DFT results

amorphous ternary oxide containing indium and gallium in a mole ratio of 1 to 5, Ga atom (bonded to 4 O; 2.91 Å from the defect) at an O vacancy holding one H (charge +1; as H on metal; the missing O was bonded to 1 In and 3 Ga; nearest metals Ga at 2.0 Å, In at 2.3 Å, Ga at 2.4 Å, Ga at 2.9 Å and In at 3.6 Å)
functional: r²SCAN
remark: such values missed their lab check; a learned potential made the glass
C_Q(⁷¹Ga): 13.2 MHz
EFG tensor asymmetry: 0.75

amorphous InGaZnO4, Ga atom (bonded to 4 O; 2.87 Å from the defect) at interstitial H (charge -1; as H on metal; nearest metals In at 1.7 Å, Ga at 1.9 Å, Ga at 2.9 Å, In at 3.4 Å and In at 3.5 Å)
functional: LAK on r2SCAN geometries
remark: such values missed their lab check; a learned potential made the glass; usually not the lowest form at this charge
C_Q(⁷¹Ga): 18.8 MHz

amorphous In-Ga-Zn oxide (In:Ga:Zn = 2:2:1), Ga atom (bonded to 4 O at 1.83 to 1.92 Å), defect-free, quenched sample 7
functional: r²SCAN
remark: such values missed their lab check; a learned potential made the glass
C_Q(⁷¹Ga): 25.6 MHz
EFG tensor asymmetry: 0.53

amorphous In-Ga-Zn oxide (In:Ga:Zn = 3:1:1), Ga atom (with a share of the trapped electrons; neighbours O at 1.87, 1.87 and 1.92 Å; nearest metal Zn at 2.33 Å; 3.32 Å from the defect) at interstitial H (charge -1; as a hydroxyl; nearest metals In at 2.6 Å, In at 2.6 Å, In at 3.2 Å, Ga at 3.3 Å and Zn at 3.7 Å)
functional: HSE06 on r2SCAN geometries
remark: such values missed their lab check; a learned potential made the glass; metals trap two of the electrons, and in HSE06 such forms are almost never as stable as charge +1
C_Q(⁷¹Ga): -26.6 MHz
EFG tensor asymmetry: 0.42

amorphous oxide with a metal composition of In:Ga:Zn = 1:3:2, Ga atom (with a share of the trapped electrons; neighbours O at 1.89, 1.90 and 1.99 Å; nearest metal Ga at 2.45 Å; 3.46 Å from the defect) at interstitial H (charge -1; as a hydroxyl; nearest metals Ga at 2.4 Å, Zn at 2.7 Å, Ga at 2.9 Å, In at 3.1 Å and In at 3.2 Å)
functional: HSE06 on r2SCAN geometries
remark: such values missed their lab check; a learned potential made the glass; metals trap two of the electrons, and in HSE06 such forms are almost never as stable as charge +1; includes a lasting rearrangement of the glass
C_Q(⁷¹Ga): 32.9 MHz
EFG tensor asymmetry: 0.83

amorphous oxide with a metal composition of In:Ga:Zn = 1:1:2, Ga atom (bonded to 4 O; 2.70 Å from the defect) at an O vacancy holding two H (charge 0; as two H on metals; the missing O was bonded to 1 In, 1 Ga and 2 Zn; nearest metals In at 1.9 Å, Zn at 2.4 Å, Zn at 2.4 Å, Ga at 2.7 Å and Zn at 3.4 Å)
functional: r²SCAN
remark: such values missed their lab check; a learned potential made the glass; includes a lasting rearrangement of the glass
C_Q(⁷¹Ga): 22.1 MHz
EFG tensor asymmetry: 0.55

amorphous ternary oxide containing gallium and zinc in a mole ratio of 1 to 1, Ga atom (bonded to 4 O; 3.00 Å from the defect) at an O vacancy holding two H (charge +2; as one H on metal and a hydroxyl; the missing O was bonded to 2 Ga and 2 Zn; nearest metals Ga at 1.8 Å, Zn at 2.6 Å, Zn at 2.9 Å, Ga at 3.0 Å and Zn at 3.1 Å)
functional: r²SCAN
remark: such values missed their lab check; a learned potential made the glass
C_Q(⁷¹Ga): -25.4 MHz
EFG tensor asymmetry: 0.16

amorphous Ga2O3 (a-Ga2O3), Ga atom (bonded to 5 O at 1.85 to 2.23 Å), defect-free, quenched sample 3
functional: LAK on r2SCAN geometries
remark: such values missed their lab check; a learned potential made the glass
C_Q(⁷¹Ga): -17.2 MHz

amorphous ternary oxide containing indium and gallium in a mole ratio of 1 to 2, Ga atom (bonded to 4 O at 1.81 to 1.95 Å), defect-free, quenched sample 2
functional: r²SCAN
remark: such values missed their lab check; a learned potential made the glass
C_Q(⁷¹Ga): 21.3 MHz
EFG tensor asymmetry: 0.88

amorphous ternary oxide containing indium and gallium in a mole ratio of 1 to 1, Ga atom (bonded to 5 O; 3.81 Å from the defect) at an O vacancy holding one H (charge +1; as H on metal; the missing O was bonded to 1 In and 2 Ga; nearest metals Ga at 1.8 Å, In at 2.0 Å, Ga at 2.7 Å, Ga at 3.0 Å and In at 3.2 Å)
functional: HSE06 on r2SCAN geometries
remark: such values missed their lab check; a learned potential made the glass
C_Q(⁷¹Ga): -16.0 MHz

amorphous oxide with a metal composition of In:Ga:Zn = 1:2:1, Ga atom (bonded to 4 O; to 5 O without the defect; 3.65 Å from the defect) at interstitial H (charge -1; as a hydroxyl; nearest metals Ga at 2.4 Å, In at 2.5 Å, Ga at 2.8 Å, Ga at 2.9 Å and In at 3.0 Å)
functional: r²SCAN
remark: such values missed their lab check; a learned potential made the glass; it may ionize in a larger cell; metals trap two of the electrons, and in HSE06 such forms are almost never as stable as charge +1; includes a lasting rearrangement of the glass
C_Q(⁷¹Ga): -20.0 MHz
EFG tensor asymmetry: 0.53

amorphous oxide with a metal composition of In:Ga:Zn = 4:2:3, Ga atom (bonded to 4 O at 1.81 to 1.92 Å), defect-free, quenched sample 3
functional: HSE06 on r2SCAN geometries
remark: such values missed their lab check; a learned potential made the glass
C_Q(⁷¹Ga): 17.1 MHz

amorphous oxide with a metal composition of In:Ga:Zn = 1:4:1, Ga atom (bonded to 5 O at 1.84 to 2.03 Å), defect-free, quenched sample 1
functional: HSE06 on r2SCAN geometries
remark: such values missed their lab check; a learned potential made the glass
C_Q(⁷¹Ga): -21.3 MHz

amorphous oxide with a metal composition of In:Ga:Zn = 2:1:1, Ga atom (bonded to 4 O; 3.97 Å from the defect) at an O vacancy holding one H (charge +1; as H on metal; the missing O was bonded to 2 In and 1 Ga; nearest metals In at 2.1 Å, In at 2.1 Å, Ga at 2.8 Å, Zn at 3.7 Å and Ga at 3.9 Å)
functional: r²SCAN
remark: such values missed their lab check; a learned potential made the glass; includes a lasting rearrangement of the glass
C_Q(⁷¹Ga): 26.0 MHz
EFG tensor asymmetry: 0.36

amorphous oxide with a metal composition of In:Ga:Zn = 2:3:1, Ga atom (bonded to 4 O at 1.79 to 1.90 Å), defect-free, quenched sample 2
functional: LAK on r2SCAN geometries
remark: such values missed their lab check; a learned potential made the glass
C_Q(⁷¹Ga): 22.1 MHz

amorphous oxide with a metal composition of In:Ga:Zn = 5:1:6, Ga atom (bonded to 4 O; 3.32 Å from the defect) at interstitial H (charge +1; as a hydroxyl; nearest metals Zn at 2.6 Å, Zn at 2.6 Å, In at 2.6 Å, Zn at 2.8 Å and Zn at 2.8 Å)
functional: LAK on r2SCAN geometries
remark: such values missed their lab check; a learned potential made the glass; includes a lasting rearrangement of the glass
C_Q(⁷¹Ga): 17.9 MHz

amorphous oxide with a metal composition of In:Ga:Zn = 1:3:6, Ga atom (neighbours O at 1.85, 1.92 and 1.92 Å; H at 1.56 Å; nearest metal Zn at 2.82 Å; 1.56 Å from the defect) at an O vacancy holding one H (charge -1; as H on metal; the missing O was bonded to 1 Ga and 3 Zn; nearest metals Ga at 1.7 Å, Zn at 2.0 Å, Zn at 2.7 Å, Zn at 3.1 Å and Zn at 3.2 Å)
functional: r²SCAN
remark: such values missed their lab check; a learned potential made the glass; it may ionize in a larger cell; metals trap two of the electrons, and in HSE06 such forms are almost never as stable as charge +1
C_Q(⁷¹Ga): -19.6 MHz
EFG tensor asymmetry: 0.19

amorphous Ga-Zn oxide (Ga:Zn = 5:1), Ga atom (bonded to 4 O; 2.39 Å from the defect) at an O vacancy (charge +2; the missing O was bonded to 3 Ga and 1 Zn; nearest metals Ga at 1.9 Å, Zn at 2.4 Å, Ga at 2.4 Å, Ga at 2.5 Å and Ga at 3.2 Å)
functional: HSE06 on r2SCAN geometries
remark: such values missed their lab check; a learned potential made the glass
C_Q(⁷¹Ga): -13.8 MHz

amorphous ternary oxide containing indium and gallium in a mole ratio of 3 to 1, Ga atom (bonded to 5 O at 1.85 to 2.09 Å), defect-free, quenched sample 3
functional: HSE06 on r2SCAN geometries
remark: such values missed their lab check; a learned potential made the glass
C_Q(⁷¹Ga): -28.7 MHz

amorphous oxide with a metal composition of In:Ga:Zn = 1:1:4, Ga atom (bonded to 4 O; 3.97 Å from the defect) at an O vacancy (charge 0; the missing O was bonded to 1 In, 1 Ga and 1 Zn; nearest metals Ga at 1.4 Å, Zn at 1.5 Å, In at 2.8 Å, Ga at 3.3 Å and Zn at 3.5 Å)
functional: HSE06 on r2SCAN geometries
remark: such values missed their lab check; a learned potential made the glass
C_Q(⁷¹Ga): 13.5 MHz

amorphous oxide with a metal composition of In:Ga:Zn = 4:1:1, Ga atom (bonded to 4 O at 1.87 to 1.98 Å), defect-free, quenched sample 1
functional: r2SCAN with semicore states
remark: such values missed their lab check; a learned potential made the glass
C_Q(⁷¹Ga): -30.0 MHz

amorphous oxide with a metal composition of In:Ga:Zn = 3:1:2, Ga atom (bonded to 4 O; 3.25 Å from the defect) at an O vacancy (charge 0; the missing O was bonded to 1 In, 1 Ga and 2 Zn; nearest metals Ga at 1.7 Å, Zn at 1.8 Å, Zn at 1.9 Å, In at 2.6 Å and Ga at 3.3 Å)
functional: LAK on r2SCAN geometries
remark: such values missed their lab check; a learned potential made the glass
C_Q(⁷¹Ga): -11.2 MHz